Computed values

ωB97M-V/SMD//B3LYP-D4 gives the third transition state for Si–Ge bond cleavage in SiH2(OH)-Ge(SiH3)3 (SiGe cluster model) by HF in water (3 further explicit waters, etchant at 1 mol/L, associative path; at this point: H transfer) an IAO atomic charge at the Si centre of 1.45 e and an IAO atomic charge on the departing Ge atom of -0.47 e.

ωB97M-V/SMD//B3LYP-D4 predicts that the second intermediate in the aqueous cleavage of the Si-H bond of Si(OSiH3)(SiH3)(OH)-H (a cluster model of silicon with oxygen) by OH⁻ (3 further explicit waters, etchant at 1 mol/L, associative path; at this point: with the bond broken and a new group on the center) has an IAO atomic charge at the Si centre of 1.51 e and an IAO atomic charge on the departing H atom of -0.53 e.

ωB97M-V/SMD//B3LYP-D4 predicts that the second transition state in the aqueous cleavage of the Si-Si bond of SiH3-SiH3 (a cluster model of silicon) by water (3 further explicit waters, in pure water, direct path with no adduct; at this point: 2 H transfers) has an IAO atomic charge at the Si centre of 1.01 e and an IAO atomic charge on the departing Si atom of -0.12 e.

ωB97M-V/SMD//B3LYP-D4 gives the second intermediate in the aqueous cleavage of the Si-Si bond of SiH(SiH3)(OH)-SiH3 (a cluster model of silicon) by water (3 further explicit waters, in pure water, associative path; at this point: with the bond broken and a new group on the center) an IAO atomic charge at the Si centre of 1.20 e and an IAO atomic charge on the departing Si atom of -0.20 e.

ωB97M-V/SMD//B3LYP-D4 predicts that the second intermediate in the aqueous cleavage of the Si-Si bond of Si(OH)-Si at a corner of a ten-atom cage cut from silicon and capped with H, as on a (111) face (a cluster model of silicon) by HF (3 further explicit waters, etchant at 1 mol/L, associative path; at this point: with the bond broken and a new group on the center) has an IAO atomic charge at the Si centre of 1.14 e, an IAO atomic charge on the departing Si atom of -0.26 e and a Wiberg index of the Si–F bond just formed of 0.61.

ωB97M-V/SMD//B3LYP-D4 gives the third transition state in the aqueous cleavage of the Si-Si bond of Si(OH)F-Si on an edge of a ten-atom cage cut from silicon and capped with H, as on a (100) face (a cluster model of silicon) by OH⁻ (3 further explicit waters, etchant at 1 mol/L, associative path; at this point: H transfer) an IAO atomic charge at the Si centre of 1.61 e and an IAO atomic charge on the departing Si atom of -0.18 e.

ωB97M-V/SMD//B3LYP-D4 gives the second transition state in the aqueous cleavage of the Si-Si bond of Si(OH)-Si across the dimer of a nine-atom cage cut from Si(100) and capped with H (a cluster model of silicon) by water (3 further explicit waters, in pure water, direct path with no adduct; at this point: 2 H transfers) an IAO atomic charge at the Si centre of 1.08 e and an IAO atomic charge on the departing Si atom of -0.21 e.

ωB97M-V/SMD//B3LYP-D4 gives the second intermediate in the aqueous cleavage of the Si-Si bond of Si(OSiH3)(SiH3)(OH)-SiH3 (a cluster model of silicon with oxygen) by water (3 further explicit waters, in pure water, associative path; at this point: with the bond broken and a new group on the center) an IAO atomic charge at the Si centre of 1.52 e and an IAO atomic charge on the departing Si atom of -0.22 e.

ωB97M-V/SMD//B3LYP-D4 predicts that the second transition state in the aqueous cleavage of the Si-Si bond of SiH2(OH)-Si(SiH3)(GeH3)2 (a cluster model of SiGe) by water (3 further explicit waters, in pure water, direct path with no adduct; at this point: H transfer) has an IAO atomic charge at the Si centre of 1.39 e and an IAO atomic charge on the departing Si atom of -0.30 e.

ωB97M-V/SMD//B3LYP-D4 gives the third transition state in the aqueous cleavage of the Si-Si bond of Si(SiH3)(PH2)(OH)-SiH3 (a cluster model of silicon with phosphorus) by OH⁻ (3 further explicit waters, etchant at 1 mol/L, associative path; at this point: H transfer) an IAO atomic charge at the Si centre of 1.20 e and an IAO atomic charge on the departing Si atom of -0.04 e.

ωB97M-V/SMD//B3LYP-D4 predicts that the second intermediate in the aqueous cleavage of the Si-H bond of Si(GeH3)2(OH)-H (a cluster model of SiGe) by F⁻ (3 further explicit waters, etchant at 1 mol/L, associative path; at this point: with the bond broken and a new group on the center) has an IAO atomic charge at the Si centre of 1.19 e, an IAO atomic charge on the departing H atom of -0.64 e and a Wiberg index of the Si–F bond just formed of 0.58.

ωB97M-V/SMD//B3LYP-D4 gives the third transition state in the aqueous cleavage of the Si-As bond of Si(OH)3-AsH2 (a cluster model of arsenic-doped silicon) by water (3 further explicit waters, in pure water, associative path; at this point: 2 H transfers) an IAO atomic charge at the Si centre of 1.96 e and an IAO atomic charge on the departing As atom of -0.64 e.

ωB97M-V/SMD//B3LYP-D4 predicts that the third intermediate in the aqueous cleavage of the Si-Si bond of SiH2F-SiH3 (a cluster model of silicon) by F⁻ (3 further explicit waters, etchant at 1 mol/L, associative path; at this point: with the bond broken and a new group on the center) has an IAO atomic charge at the Si centre of 1.46 e, an IAO atomic charge on the departing Si atom of -0.28 e and a Wiberg index of the Si–O bond just formed of 0.39.

ωB97M-V/SMD//B3LYP-D4 gives the second transition state in the aqueous cleavage of the Si-Ge bond of SiH2(GeH3)-GeH3 (a cluster model of SiGe) by water (helped by F⁻) (3 further explicit waters, etchant at 1 mol/L, direct path with no adduct; at this point: H transfer) an IAO atomic charge at the Si centre of 0.89 e and an IAO atomic charge on the departing Ge atom of -0.09 e.

ωB97M-V/SMD//B3LYP-D4 predicts that the intermediate in the aqueous cleavage of the Si-Ge bond of Si(GeH3)(OH)2-GeH3 (a cluster model of SiGe) by water (helped by HF) (3 further explicit waters, etchant at 1 mol/L, direct path with no adduct; at this point: with the bond broken and a new group on the center) has an IAO atomic charge at the Si centre of 1.56 e and an IAO atomic charge on the departing Ge atom of -0.35 e.